With PBEsol on HSE06 geometries, we obtain for a Nb-on-Hf substitution next to a Mg-on-Hf substitution in monoclinic HfO₂ (charge -2, spin 1/2, about C1 symmetry, nucleus: O with 1 Nb at 1.92 Å, 1 Mg at 2.05 Å and 1 Hf at 2.08 Å, 1.92 Å from the atom with the most spin) an isotropic ¹⁷O HFCC of 3.74 MHz, a uniaxial hyperfine constant b of the oxygen-17 nucleus (A∥ = a + 2b) of -5.58 MHz, a C_Q(¹⁷O) of 1.92 MHz and a Voronoi spin population of the atom of 0.034 electrons.
Calculations on a Mg-on-Al substitution in theta-Al₂O₃ (charge 0, spin 1/2, on the Al site with 6 O at a mean 1.93 Å, about C1 symmetry, nucleus: O with 2 Al at 1.72 to 1.73 Å and 1 Mg at 1.96 Å, 2.85 Å from the atom with the most spin) with HSE06 (remark: HSE06, which gave the structure, may spread the hole too far) yield an isotropic ¹⁷O HFCC of -5.39 MHz, a uniaxial hyperfine constant b of the oxygen-17 nucleus (A∥ = a + 2b) of -6.06 MHz, a C_Q(¹⁷O) of 3.00 MHz, a quadrupole asymmetry parameter of 0.31, a Voronoi spin population of the atom of 0.033 electrons and a s-orbital spin population in the atom's PAW sphere of 0.001 electrons.